Simulation summary

Ni at a symmetric tilt GB (Σ11, GB plane (332), rotation axis [11̄0]) in Mo (bcc), replacing Mo, 4.3 solute atoms per nm² by LAK + Landauer transport (remark: the same calculation in r2SCAN missed its lab check on pure metals' clean boundaries; may not be converged) -> specific resistance added to the clean boundary's -0.004 fΩ m², specific resistance 0.953 fΩ m², mean electron reflection probability 52.4 %, Landauer conductance per area 0.5500 ×10¹⁵ S/m²
4H-SiC(0001̄) with one H on each top C atom, after adsorbing 3.1 HCl per nm², reaction HCl(g) → HCl(surface, split or whole), surface area of 0.98 nm² per cell by rev-vdW-DF2//r²SCAN+rVV10 (remark: r2SCAN+rVV10 missed its lab check on metals; a rebuilt layer, which a real surface needn't reach; on the hexagonally stacked one of this polytype's two terraces) -> mean reaction energy (from zero up to this coverage) -0.64 eV, mean reaction energy (from 2.0 per nm² up to this coverage) -1.11 eV
GaAs (F-43m) with Sn on 6.25% of the As sites (1.4×10²¹ cm⁻³), periodic array of neutral dopants, at the undoped r2SCAN lattice, no spin-orbit coupling by r2SCAN meta-GGA (remark: the same calculation in HSE06 missed its lab check) -> computed change in the band gap (undoped host with as many holes in jellium) 0.012 eV, rise of the absorption edge (undoped host with as many holes in jellium) 0.650 eV, optical effective mass (undoped host with as many holes in jellium) 0.439 m_e, unscreened plasma energy (undoped host with as many holes in jellium) 2.08 eV
Hf₂Si₂O₅N₂ (amorphous), reaction Si-O + H2 → Si-H + H-O of one molecule with one Si-O bond, lowest located in a site search for this bond type by rev-vdW-DF2 on r²SCAN+rVV10 geometries (remark: barely checked against measurements; a learned potential made the glass; probably about 0.2 eV too low, to judge by coupled cluster on molecules; the search is unsure in glasses with a metal; the attacked bond doesn't fully break; a higher saddle may lie on the way) -> transition-state energy (relative to the free gas and the empty glass) 1.17 eV
wurtzite zinc(II) oxide, Si(Zn)–Cu(Zn) complex, charge +2, spin 1/2, about C1 symmetry, nucleus: O with 1 Si at 1.64 Å and 2 Zn at 2.07 to 2.09 Å, 2.51 Å from the atom with the most spin by DD-PBE0 on HSE06 geometries -> isotropic ¹⁷O hyperfine coupling a 2.21 MHz, axial ¹⁷O hyperfine coupling b (A∥ = a + 2b) -0.32 MHz, quadrupole coupling eQVzz/h of ¹⁷O -3.10 MHz, net spin on the atom (in its Voronoi cell) -0.002 electrons
C on O's site with added H near the interface of amorphous SiO₂ on amorphous InGaZnO₄ (model 2), 6.6 Å into the a-InGaZnO₄ from interface 1 by HSE06 hybrid DFT (remark: one site in one model; includes a wider rearrangement of the stack; an unsure charge correction; a nearby site is lower; a lower state of another sort isn't counted; its depth differs with its charge; not checked against measurements) -> binding energy (positive if bound) relative to a free H atom (charge +3 before and after) 0.65 eV
single Hf adatom at a close-packed step of fcc Co(100) by r²SCAN+rVV10 (remark: this method missed its lab check on barriers; the adatom is metastable, as it's lower once it enters or rearranges the surface) -> hopping barrier on the upper terrace 0.350 eV, hopping barrier along the step's foot 0.171 eV, barrier for descending the step by a hop, from its upper edge 0.950 eV, Ehrlich-Schwoebel barrier by a hop (descent saddle less terrace saddle) 0.670 eV, barrier for descending the step by exchange, from its upper edge 0.531 eV, Ehrlich-Schwoebel barrier by exchange (descent saddle less terrace saddle) 0.251 eV
N out-diffusion at Al-terminated NiAl(100), nitrogen at 1.5 atoms/nm², resurfacing from the most favorable site at most 2.15 Å deep to the most favorable surface site by BEEF-vdW on rescaled rev-vdW-DF2 geometries (remark: not checked against measurements) -> overall barrier (without zero-point energy) 0.27 eV
cubic scandia (space group Ia3̄, No. 206), Va(O)–Mg(Sc) complex, energetically preferred configuration in each charge state by r2SCAN meta-GGA (remark: not checked against measurements) -> lowest principal value of the elastic dipole (positive if it expands the crystal) (charge +1, Fermi level at the valence band top) -2.8 eV, middle principal value of the elastic dipole (positive if it expands the crystal) (charge +1, Fermi level at the valence band top) -0.1 eV, highest principal value of the elastic dipole (positive if it expands the crystal) (charge +1, Fermi level at the valence band top) 2.1 eV
amorphous In-Zn oxide (In:Zn = 1:2), In atom (with a share of the trapped electrons; neighbours O at 2.21, 2.24, 2.31 and 2.33 Å; nearest metal In at 3.16 Å; 3.2 Å from the defect) at interstitial H (charge -1; as a hydroxyl; nearest metals Zn at 2.2 Å, Zn at 2.4 Å, Zn at 2.5 Å, Zn at 2.5 Å and Zn at 2.6 Å) by r2SCAN meta-GGA (remark: not checked against measurements; a learned potential made the glass; it may ionize in a larger cell; metals trap two of the electrons, and in HSE06 such forms are almost never as stable as charge +1; includes a lasting rearrangement of the glass; without the cell's charged background, about 0.2 eV higher per unit of positive charge; with the core hole its sign may differ) -> initial-state In 1s binding-energy shift (relative to its element's mean in the defect-free film) 0.34 eV, initial-state In 1s binding-energy shift (relative to the same atom without the defect) -0.09 eV
clean Ir(111) single-crystal surface, ordered monolayer of the amine C8H19N (R-NH2 → RNH2*, R = octyl), grafting density 5.24 molecules/nm², 1 per simulation cell by optB88-vdW on rev-vdW-DF2 geometries (remark: not checked against measurements; a thicker slab probably binds a little more strongly) -> reaction energy per molecule (from the uncoated surface and the gas, negative if favourable) -1.80 eV
2H-molybdenum disulphide, Va(S)–C(S) complex, 2H polytype, at the measured lattice, charge -1, Cs but nearly C3v symmetry, local vibrational mode: the 3rd highest of 3 by r2SCAN meta-GGA -> share of the mode's kinetic energy (on the defect's C) 0.72, share of the mode's kinetic energy (on a Mo 1.96 Å from the defect's C, the highest in share of 3 such) 0.08, share of the mode's kinetic energy (on a Mo 1.96 Å from the defect's C, the 2nd highest in share of 3 such) 0.07, share of the mode's kinetic energy (on a Mo 1.96 Å from the defect's C, the 3rd highest in share of 3 such) 0.06, angle of the motion from the c axis (for the defect's C) 3 degrees
monoclinic gallium(III) oxide, Niᵢ center, q = +2, S = 2/2, without phonon–carrier scattering, n_def = 1×10²⁰ cm⁻³ by PBEsol (partly with r²SCAN force constants) + T-matrix and Boltzmann transport (remark: the same calculation in r2SCAN missed its lab check on dopants that give free carriers; the defect's scattering is probably a little low; leaves out scattering by the defect's spin or reorientation) -> mean phonon-defect scattering rate (1.5 THz) 5.6 ns⁻¹, mean phonon-defect scattering rate (2 THz) 30 ns⁻¹, mean phonon-defect scattering rate (3 THz) 110 ns⁻¹, mean phonon-defect scattering rate (4 THz) 130 ns⁻¹, mean phonon-defect scattering rate (6 THz) 160 ns⁻¹
F⁻-induced rupture of the Si–Si bond in the model silicon cluster SiH(OH)₂-SiH₃ in water with NH₄⁺ present, 3 extra explicit H2O, [preassociated etchant] = 1 M, associative mechanism by ωB97M-V/C-PCM//B3LYP-D4 (remark: this method missed its lab check; the change with temperature is unreliable) -> log10 of the Eyring rate per bond in s⁻¹ (80 °C, 1 mol/L of preassociated etchant) 5.2
aqueous-phase H₂O₂ oxidation of the Si-Si bond in a SiF₃-Si(SiH₃)₂GeH₃ cluster representing SiGe, stepwise oxidation mechanism, 3 additional explicit waters, etchant concentration 1 mol/L by PBE0-D3(BJ)/SMD//B3LYP-D4 (remark: this method missed its lab check) -> Gibbs energy of the reactant complex relative to the separated reactants (25 °C) 32.1 kJ/mol, Gibbs energy of the first transition state relative to the separated reactants (Si-O forms and H transfer, 25 °C) 32.4 kJ/mol, Gibbs energy of the intermediate relative to the separated reactants (adduct, 25 °C) 27.3 kJ/mol, Gibbs energy of the second transition state relative to the separated reactants (Si-O forms, Si-Si breaks, O-O breaks and H transfer, 25 °C) 42.2 kJ/mol, Gibbs energy of the product complex relative to the separated reactants (25 °C) -467.1 kJ/mol
aqueous hydrolysis of the Si-O bond of Si(OH)₃-OPO(OH)₂ (a cluster model of phosphosilicate glass) assisted by H₃PO₄, 3 additional explicit water molecules, 1 M etchant, associative mechanism by r²SCAN-D4/SMD//B3LYP-D4 (remark: this method missed its lab check; the change with temperature is unreliable) -> log10 of the Eyring rate per bond in s⁻¹ (80 °C, 1 mol/L of etchant) 4.7